DFT results

polar orthorhombic (Pca21) HfO2 with La on 6.25% of the cation sites and compensating vacancies on 1.56% of the O sites, (001) film at -3% biaxial strain, one quasi-random Hf30La2O63 cell, single domain, axis 1 the long one and 3 along the polarization as counted from fluorite by PBEsol (remark: not checked against measurements) -> elastic stiffness C44 88 GPa, elastic stiffness C55 92 GPa, elastic stiffness C66 135 GPa
polar o-ZrO2 with 3.12% of the cations replaced by Mg and 1.56% of the O sites left vacant as compensation, (001) thin film under +2% epitaxial strain, equal biaxial, one Zr31MgO63 SQS supercell, single-domain, Cartesian 1 along the longest lattice vector of the polar cell, 3 along +P with fluorite as the zero of polarization by r2SCAN (remark: not checked against measurements) -> elastic stiffness C44 73 GPa, elastic stiffness C55 51 GPa, elastic stiffness C66 85 GPa
polar o-Hf0.5Zr0.5O2 with 18.8% of the cations replaced by Ga and 4.69% of the O sites left vacant as compensation, unstressed, one Hf13Zr13Ga6O61 special quasi-random structure, single-domain, long axis labelled 1, positive 3 along the polarization relative to the fluorite parent phase by LDA (remark: not checked against measurements) -> elastic stiffness C44 74 GPa, elastic stiffness C55 55 GPa, elastic stiffness C66 91 GPa
Hf0.5Zr0.5O2 in the polar orthorhombic Pca2_1 phase, (111) thin film under 0% epitaxial strain, equal biaxial, one Hf16Zr16O64 SQS supercell, single-domain, Cartesian 1 along the longest lattice vector of the polar cell, 3 along +P with fluorite as the zero of polarization by PBEsol (remark: not checked against measurements) -> elastic stiffness C44 87 GPa, elastic stiffness C55 89 GPa, elastic stiffness C66 128 GPa
polar Pca2₁ phase of ZrO2 with 3.12 cat.% Ge and 3.12 cat.% Ti, unstressed, one Zr30GeTiO64 special quasi-random structure, single-domain, long axis labelled 1, positive 3 along the polarization relative to the fluorite parent phase by PBEsol (remark: not checked against measurements) -> elastic stiffness C44 75 GPa, elastic stiffness C55 68 GPa, elastic stiffness C66 107 GPa
polar orthorhombic (Pca21) ZrO2 with uncompensated vacancies on 1.56% of the O sites, (001) film at +2% biaxial strain, Zr32O63 cell, single domain, axis 1 the long one and 3 along the polarization as counted from fluorite by LDA (remark: not checked against measurements) -> elastic stiffness C44 83 GPa, elastic stiffness C55 83 GPa, elastic stiffness C66 112 GPa
polar orthorhombic (Pca21) HfO2 with N on 6.25% of the anion sites and compensating vacancies on 3.12% of the O sites, zero stress, Hf32O58N4 supercell, single domain, axis 1 ∥ long axis, axis 3 ∥ P (fluorite reference) by LDA (remark: not checked against measurements) -> elastic stiffness C44 78 GPa, elastic stiffness C55 85 GPa, elastic stiffness C66 114 GPa
polar orthorhombic (Pca21) HfO2 with Al on 6.25% of the cation sites and compensating vacancies on 1.56% of the O sites, stress-free, one quasi-random Hf30Al2O63 cell, single domain, axis 1 the long one and 3 along the polarization as counted from fluorite by HSE06 (remark: not checked against measurements) -> elastic stiffness C44 80 GPa, elastic stiffness C55 59 GPa, elastic stiffness C66 103 GPa
polar o-Hf0.5Zr0.5O2 with 6.25% of the cations replaced by La and 1.56% of the O sites left vacant as compensation, (001) thin film under -3% epitaxial strain, equal biaxial, one Hf15Zr15La2O63 SQS supercell, single-domain, Cartesian 1 along the longest lattice vector of the polar cell, 3 along +P with fluorite as the zero of polarization by r2SCAN (remark: not checked against measurements) -> elastic stiffness C44 89 GPa, elastic stiffness C55 92 GPa, elastic stiffness C66 134 GPa
orthorhombic (oIII, Pca2_1) Hf0.75Zr0.25O2 with 3.12% of its oxygen sites left vacant without charge compensation, unstressed, one Hf24Zr8O62 special quasi-random structure, single-domain, long axis labelled 1, positive 3 along the polarization relative to the fluorite parent phase by LDA (remark: not checked against measurements) -> elastic stiffness C44 93 GPa, elastic stiffness C55 99 GPa, elastic stiffness C66 140 GPa
polar orthorhombic (Pca21) Hf0.5Zr0.5O2 with Ge on 6.25% of the cation sites, unstressed, one Hf15Zr15Ge2O64 special quasi-random structure, single-domain, long axis labelled 1, positive 3 along the polarization relative to the fluorite parent phase by r2SCAN (remark: not checked against measurements) -> elastic stiffness C44 82 GPa, elastic stiffness C55 56 GPa, elastic stiffness C66 101 GPa
polar o-ZrO2 with 3.12% of the cations replaced by Zn and 1.56% of the O sites left vacant as compensation, (001) thin film under -2% epitaxial strain, equal biaxial, one Zr31ZnO63 SQS supercell, single-domain, Cartesian 1 along the longest lattice vector of the polar cell, 3 along +P with fluorite as the zero of polarization by r²SCAN+rVV10 (remark: not checked against measurements) -> elastic stiffness C44 83 GPa, elastic stiffness C55 89 GPa, elastic stiffness C66 132 GPa
aluminum- and silicon-doped Pca2_1 HfO2 with the two dopants on 6.25% and 3.12% of the cation sites respectively and 1.56% of the O sites vacant for charge compensation, unstressed, one Hf29Al2SiO63 special quasi-random structure, single-domain, long axis labelled 1, positive 3 along the polarization relative to the fluorite parent phase by LDA (remark: not checked against measurements) -> elastic stiffness C44 76 GPa, elastic stiffness C55 36 GPa, elastic stiffness C66 98 GPa
yttrium- and cerium-doped Pca2_1 HfO2 with the two dopants on 12.5% and 6.25% of the cation sites respectively and 3.12% of the O sites vacant for charge compensation, unstressed, one Hf26Y4Ce2O62 special quasi-random structure, single-domain, long axis labelled 1, positive 3 along the polarization relative to the fluorite parent phase by r2SCAN (remark: not checked against measurements; the polar phase is strongly distorted) -> elastic stiffness C44 67 GPa, elastic stiffness C55 60 GPa, elastic stiffness C66 64 GPa
polar o-HfO2 with 12.5% of the cations replaced by Al and 3.12% of the O sites left vacant as compensation, unstressed, one Hf28Al4O62 special quasi-random structure, single-domain, long axis labelled 1, positive 3 along the polarization relative to the fluorite parent phase by PBEsol (remark: not checked against measurements; a more distorted form of the stress-free polar phase is lower) -> elastic stiffness C44 78 GPa, elastic stiffness C55 44 GPa, elastic stiffness C66 95 GPa
polar orthorhombic (Pca21) ZrO2 with Ge on 9.38% of the cation sites, unstressed, one Zr29Ge3O64 special quasi-random structure, single-domain, long axis labelled 1, positive 3 along the polarization relative to the fluorite parent phase by r²SCAN+rVV10 (remark: not checked against measurements; the polar phase is strongly distorted) -> elastic stiffness C44 67 GPa, elastic stiffness C55 37 GPa, elastic stiffness C66 88 GPa
polar orthorhombic (Pca21) ZrO2 with Ce on 6.25% of the cation sites, (001) thin film under -1% epitaxial strain, equal biaxial, one Zr30Ce2O64 SQS supercell, single-domain, Cartesian 1 along the longest lattice vector of the polar cell, 3 along +P with fluorite as the zero of polarization by PBEsol (remark: not checked against measurements) -> elastic stiffness C44 81 GPa, elastic stiffness C55 84 GPa, elastic stiffness C66 123 GPa
HfO2 in the polar orthorhombic Pca2_1 phase, biaxially strained (-2%) (101) film, monodomain state, direction 1 the long axis and direction 3 the polar axis, with P measured from fluorite by r²SCAN+rVV10 (remark: not checked against measurements) -> elastic stiffness C44 105 GPa, elastic stiffness C55 109 GPa, elastic stiffness C66 155 GPa
polar o-Hf0.5Zr0.5O2 with 6.25% of the cations replaced by Lu and 1.56% of the O sites left vacant as compensation, (001) thin film under 0% epitaxial strain, equal biaxial, one Hf15Zr15Lu2O63 SQS supercell, single-domain, Cartesian 1 along the longest lattice vector of the polar cell, 3 along +P with fluorite as the zero of polarization by r²SCAN+rVV10 (remark: not checked against measurements) -> elastic stiffness C44 87 GPa, elastic stiffness C55 84 GPa, elastic stiffness C66 120 GPa
polar o-HfO2 with 12.5% of the cations replaced by In and 3.12% of the O sites left vacant as compensation, unstressed, one Hf28In4O62 special quasi-random structure, single-domain, long axis labelled 1, positive 3 along the polarization relative to the fluorite parent phase by LDA (remark: not checked against measurements) -> elastic stiffness C44 81 GPa, elastic stiffness C55 78 GPa, elastic stiffness C66 114 GPa
polar orthorhombic (Pca21) HfO2 with Mn on 9.38% of the cation sites and compensating vacancies on 4.69% of the O sites, stress-free, one quasi-random Hf29Mn3O61 cell, single domain, axis 1 the long one and 3 along the polarization as counted from fluorite by HSE06 (remark: not checked against measurements; the polar phase is strongly distorted) -> elastic stiffness C44 68 GPa, elastic stiffness C55 40 GPa, elastic stiffness C66 59 GPa
layered Al-doped Pca2₁ ZrO2, Al on 6.25% of cation sites filling adjacent cation planes ⊥ b in turn, with compensating vacancies on 1.56% of O sites, zero stress, Zr30Al2O63 supercell, single domain, axis 1 ∥ long axis, axis 3 ∥ P (fluorite reference) by r²SCAN+rVV10 (remark: not checked against measurements) -> elastic stiffness C44 74 GPa, elastic stiffness C55 61 GPa, elastic stiffness C66 98 GPa
polar Pca2₁ phase of Hf0.5Zr0.5O2 with 6.25 cat.% Y and 6.25 cat.% Ta, (001) thin film under 0% epitaxial strain, equal biaxial, one Hf14Zr14Y2Ta2O64 SQS supercell, single-domain, Cartesian 1 along the longest lattice vector of the polar cell, 3 along +P with fluorite as the zero of polarization by r²SCAN+rVV10 (remark: not checked against measurements) -> elastic stiffness C44 90 GPa, elastic stiffness C55 91 GPa, elastic stiffness C66 130 GPa
polar orthorhombic (Pca21) ZrO2 with Ba on 3.12% of the cation sites and compensating vacancies on 1.56% of the O sites, (111) film at +3% biaxial strain, one quasi-random Zr31BaO63 cell, single domain, axis 1 the long one and 3 along the polarization as counted from fluorite by r2SCAN (remark: not checked against measurements) -> elastic stiffness C44 65 GPa, elastic stiffness C55 19 GPa, elastic stiffness C66 67 GPa
polar o-HfO2 with 3.12% of the cations replaced by Ba and 1.56% of the O sites left vacant as compensation, (001) thin film under +2% epitaxial strain, equal biaxial, one Hf31BaO63 SQS supercell, single-domain, Cartesian 1 along the longest lattice vector of the polar cell, 3 along +P with fluorite as the zero of polarization by LDA (remark: not checked against measurements) -> elastic stiffness C44 88 GPa, elastic stiffness C55 78 GPa, elastic stiffness C66 110 GPa
polar o-Hf0.5Zr0.5O2 with 6.25% of the cations replaced by Gd and 1.56% of the O sites left vacant as compensation, (001) thin film under +3% epitaxial strain, equal biaxial, one Hf15Zr15Gd2O63 SQS supercell, single-domain, Cartesian 1 along the longest lattice vector of the polar cell, 3 along +P with fluorite as the zero of polarization by LDA (remark: not checked against measurements) -> elastic stiffness C44 79 GPa, elastic stiffness C55 60 GPa, elastic stiffness C66 91 GPa
polar Pca2₁ phase of ZrO2 with 3.12 cat.% Lu and 3.12 cat.% Nb, unstressed, one Zr30LuNbO64 special quasi-random structure, single-domain, long axis labelled 1, positive 3 along the polarization relative to the fluorite parent phase by HSE06 (remark: not checked against measurements) -> elastic stiffness C44 88 GPa, elastic stiffness C55 80 GPa, elastic stiffness C66 120 GPa
orthorhombic ZrO2 (Pca21, No. 29) with 12.5% of its cations replaced by Y, one (001) cation plane being filled before the adjacent one is started, and 3.12% of its O sites left vacant to balance the charge, zero stress, Zr28Y4O62 supercell, single domain, axis 1 ∥ long axis, axis 3 ∥ P (fluorite reference) by PBEsol (remark: not checked against measurements; the polar phase is strongly distorted) -> elastic stiffness C44 59 GPa, elastic stiffness C55 56 GPa, elastic stiffness C66 75 GPa
polar o-HfO2 with 6.25% of the cations replaced by Al and 1.56% of the O sites left vacant as compensation, (111) thin film under +1% epitaxial strain, equal biaxial, one Hf30Al2O63 SQS supercell, single-domain, Cartesian 1 along the longest lattice vector of the polar cell, 3 along +P with fluorite as the zero of polarization by LDA (remark: not checked against measurements) -> elastic stiffness C44 76 GPa, elastic stiffness C55 64 GPa, elastic stiffness C66 111 GPa
polar orthorhombic (Pca21) ZrO2 with Ge on 6.25% of the cation sites, with the dopants filling adjacent cation planes in turn, normal to the polar phase's c axis, stress-free, Zr30Ge2O64 cell, single domain, axis 1 the long one and 3 along the polarization as counted from fluorite by r²SCAN+rVV10 (remark: not checked against measurements) -> elastic stiffness C44 68 GPa, elastic stiffness C55 38 GPa, elastic stiffness C66 86 GPa
polar orthorhombic (Pca21) HfO2 with Si on 6.25% of the cation sites, (111) thin film under 0% epitaxial strain, equal biaxial, one Hf30Si2O64 SQS supercell, single-domain, Cartesian 1 along the longest lattice vector of the polar cell, 3 along +P with fluorite as the zero of polarization by r²SCAN+rVV10 (remark: not checked against measurements) -> elastic stiffness C44 90 GPa, elastic stiffness C55 51 GPa, elastic stiffness C66 107 GPa
polar orthorhombic (Pca21) HfO2 with N on 3.12% of the anion sites and compensating vacancies on 1.56% of the O sites, epitaxial (111) film, 0% in-plane biaxial strain, Hf32O61N2 supercell, single domain, 1 = long axis, 3 = direction of P with fluorite as reference by LDA (remark: not checked against measurements) -> elastic stiffness C44 91 GPa, elastic stiffness C55 96 GPa, elastic stiffness C66 132 GPa